DFT results

With r²SCAN+D3(BJ), we obtain for ordered PtSe1.2Te0.8 (P-3m1) (+1.5% strain applied along the [1-100] axis) a mean transverse normal strain of -0.682 %. With r2SCAN, we obtain for InBPSb (P3m1) (-1.2% strain applied along the [1-100] axis) a mean transverse normal strain of 0.225 %. With r²SCAN+rVV10, we obtain for Pt3S2Se2Te2 (P3m1) (+3% uniaxial strain along [11-20]) a mean transverse normal strain of -1.808 %. Calculations on SiO2 (P6322) (-2% uniaxial strain along [1-100]) with HSE06 yield a mean transverse normal strain of -0.112 %. Calculations on ScSbS (P4/nmm) (+3% uniaxial strain along [001]) with r2SCAN yield a mean transverse normal strain of -0.409 %. Calculations on beta-GaSe (P6_3/mmc) (+0.5% strain applied along the [0001] axis) with HSE06+D3 yield a mean transverse normal strain of 0.018 %. With r²SCAN+rVV10, we obtain for W2TiMoTe8 (P3m1) (+1.6% uniaxial strain along [1-100]) a mean transverse normal strain of -0.353 %. Calculations on Al7As4Sb3 (R3) (+1.6% uniaxial strain along [0001]) with HSE06 yield a mean transverse normal strain of -0.312 %.